Computed values

trigonal Sn<sub>3</sub>Ge<sub>3</sub>Si<sub>2</sub> (space group No. 156) was studied in DFT (LDA), where its B<sub>0</sub> equals 64 GPa.
NbIr3 (space group R-3m) was studied in DFT (PBEsol), where its B<sub>0</sub> equals 349 GPa.
monoclinic Ba<sub>3</sub>CaAg<sub>4</sub>Sn<sub>4</sub> (space group No. 5) was studied in DFT (PBEsol), where its B<sub>0</sub> equals 46 GPa.
Within SevenNet-l3i5 (machine-learned potential), InAl4P5 (space group Cm) is found to have a B<sub>0</sub> of 75 GPa.
hexagonal TiNbC<sub>2</sub> (space group No. 187) was studied in MACE-MPA-0 (machine-learned potential), where its B<sub>0</sub> equals 222 GPa.
Within DFT (PBEsol), tetragonal Cs<sub>2</sub>InCl<sub>5</sub> (space group No. 107) is found to have a B<sub>0</sub> of 10 GPa.
Within DFT (PBEsol), rhombohedral Ir<sub>4</sub>Co (space group No. 166) is found to have a B<sub>0</sub> of 349 GPa.
tetragonal CaCu<sub>2</sub>P<sub>4</sub> (space group No. 139) was studied in SevenNet-0 (machine-learned potential), where its B<sub>0</sub> equals 68 GPa.
Within DFT (PBEsol), tetragonal Nb<sub>5</sub>Ni (space group No. 123) is found to have a B<sub>0</sub> of 190 GPa.
trigonal Ga<sub>3</sub>Al<sub>3</sub>Te<sub>2</sub>SeS<sub>3</sub> (space group No. 157) was studied in MACE-MPA-0+D3(BJ) (machine-learned potential), where its B<sub>0</sub> equals 20 GPa.
Within DFT (LDA), orthorhombic Cs<sub>3</sub>KI<sub>4</sub> (space group No. 65) is found to have a B<sub>0</sub> of 19 GPa.
monoclinic Na<sub>2</sub>Al<sub>2</sub>SSe<sub>3</sub> (space group No. 5) was studied in DFT (PBEsol), where its B<sub>0</sub> equals 31 GPa.
Within PET-OMAD-S (machine-learned potential), tetragonal LaSc<sub>2</sub>Ga<sub>3</sub> (space group No. 123) is found to have a B<sub>0</sub> of 71 GPa.
Within PET-OMat-S+D3(BJ) (machine-learned potential), trigonal Mg<sub>2</sub>Hg<sub>2</sub>SSe<sub>3</sub> (space group No. 156) is found to have a B<sub>0</sub> of 51 GPa.
Within DFT (PBEsol), Ba2GaTaO6 (space group Fm-3m) is found to have a B<sub>0</sub> of 169 GPa.
Within MACE-MPA-0 (machine-learned potential), orthorhombic NaLiPd<sub>3</sub>O<sub>4</sub> (space group No. 44) is found to have a B<sub>0</sub> of 101 GPa.